At the r2SCAN+rVV10 level, FeAt2 [Ibam] shows a formation energy of -0.12 eV atom⁻¹.